Calculations on the (110) surface of RhNiAl2 [Fm-3m] (8.3 Å film) with DFT-r2SCAN yield an electronic density of states near the Fermi level (within about 0.2 eV) of 0.401 states/eV per atom.

With DFT-r2SCAN, we obtain for a (11-20)-oriented surface of SrAl₂H₂ [P-3m1, no. 164] (film thickness 11.3 Å) an electronic density of states near the Fermi level (within about 0.2 eV) of 0.328 states/eV per atom.

With r2SCAN+SOC, we obtain for ordered Nb₂BSn₀.₅Ge₀.₅ [P-6m2, no. 187] an electronic density of states near the Fermi level (within about 0.2 eV) of 0.486 states/eV per atom.

With OFR2, we obtain for K₂CuO₂ [I4/mmm, no. 139] an electronic density of states near the Fermi level (within about 0.2 eV) of 0.829 states/eV per atom, a spin polarisation of the electronic states near the Fermi level of -100 % and a highest spin moment of any atom of 0.357 μB.

With vdW-DF-cx, we obtain for Lu₂PbCl₂ [R-3m, no. 166] an electronic density of states near the Fermi level (within about 0.2 eV) of 0.198 states/eV per atom.

Calculations on a (0 1 0)-oriented surface of HfIn₂ [Cmmm, no. 65] (film thickness 13.5 Å) with DFT-PBEsol yield an electronic density of states near the Fermi level (within about 0.2 eV) of 0.422 states/eV per atom.

Calculations on Pt₄Pd₄Bi [I4/mmm, no. 139] with MS-PBEl yield an electronic density of states near the Fermi level (within about 0.2 eV) of 1.016 states/eV per atom.

Calculations on a two-dimensional (2D) nanosheet of ordered SnS₁.₅Te₀.₅ [Pmc2₁, no. 26] (layer count 2) with r2SCAN+D3(BJ) yield an electronic density of states near the Fermi level (within about 0.2 eV) of 0.087 states/eV per atom.

With TM, we obtain for a film, in (100) orientation, of VTaC₂ (approx. thickness 13 Å, W instead of the outermost V) an electronic density of states near the Fermi level (within about 0.2 eV) of 0.455 states/eV per atom.

With DFT-PBEsol, we obtain for Ca₅Mg [P-6m2, no. 187] an electronic density of states near the Fermi level (within about 0.2 eV) of 1.218 states/eV per atom.

Calculations on a (1 0 0)-oriented surface of ScRhAu₂ [I4/mmm, no. 139] (film thickness 9.7 Å) with DFT-PBEsol yield an electronic density of states near the Fermi level (within about 0.2 eV) of 0.543 states/eV per atom.

With AM05, we obtain for a (1 1 0)-oriented surface of ScAg₄ [I4/m, no. 87] (film thickness 9.2 Å) an electronic density of states near the Fermi level (within about 0.2 eV) of 0.578 states/eV per atom.

With HISS, we obtain for a (11-20)-oriented surface of BaYPd₂Ga₂ [P-3m1, no. 164] (film thickness 4.5 Å) an electronic density of states near the Fermi level (within about 0.2 eV) of 0.703 states/eV per atom.

With DFT-PBEsol, we obtain for a (1 0 0)-oriented surface of Pt₂Pd₂Sn [C2/m, no. 12] (film thickness 9.4 Å) an electronic density of states near the Fermi level (within about 0.2 eV) of 0.723 states/eV per atom.

With DFT-PBEsol, we obtain for a film, in (10-10) orientation, of CaPtAl (≈12-Å-thick layer, indices in the ordered crystal's lattice basis) (remark: doubtful) an electronic density of states near the Fermi level (within about 0.2 eV) of 0.488 states/eV per atom.

With DFT-HSE06, we obtain for a (11-20)-oriented surface of SrY₂S₃ [P-3m1, no. 164] (film thickness 5.9 Å) an electronic density of states near the Fermi level (within about 0.2 eV) of 0.417 states/eV per atom.

With v2-sregTM, we obtain for a (0 0 1)-oriented surface of TiVGe [I4/mmm, no. 139] (film thickness 6.9 Å) an electronic density of states near the Fermi level (within about 0.2 eV) of 0.832 states/eV per atom.

Calculations on a (11-20)-oriented surface of TaFeGe [P6₃mc, no. 186] (film thickness 4.1 Å) with DFT-PBEsol yield an electronic density of states near the Fermi level (within about 0.2 eV) of 0.848 states/eV per atom, a spin polarisation of the electronic states near the Fermi level of -26.78 % and a highest spin moment of any atom of 0.968 μB.

Calculations on a (1 1 0)-oriented surface of LaYPt₂ [Amm2, no. 38] (film thickness 10.2 Å) with DFT-r2SCAN yield an electronic density of states near the Fermi level (within about 0.2 eV) of 0.790 states/eV per atom.

With rev-vdW-DF2, we obtain for RhPd₄ [R-3m, no. 166] an electronic density of states near the Fermi level (within about 0.2 eV) of 1.921 states/eV per atom.

With HSE06+D3(BJ), we obtain for a sheet of Ag2RhBr6 [P-31m] (1 layer) an electronic density of states near the Fermi level (within about 0.2 eV) of 1.082 states/eV per atom.

With DFT-PBEsol, we obtain for a (11-20)-oriented surface of Mn₂FeCo [R3m, no. 160] (film thickness 4.9 Å) (remark: doubtful: the cells may be in different spin or electronic states, so their differences needn't come from the stated change) an electronic density of states near the Fermi level (within about 0.2 eV) of 1.417 states/eV per atom and a spin polarisation of the electronic states near the Fermi level of -9.23 %.

With HSE12s, we obtain for Au3Ag2In [P-6m2] an electronic density of states near the Fermi level (within about 0.2 eV) of 0.264 states/eV per atom.

Calculations on a film, in (10-10) orientation, of Sc₃Pt₂ (≈12-Å-thick layer) with DFT-PBEsol yield an electronic density of states near the Fermi level (within about 0.2 eV) of 0.822 states/eV per atom.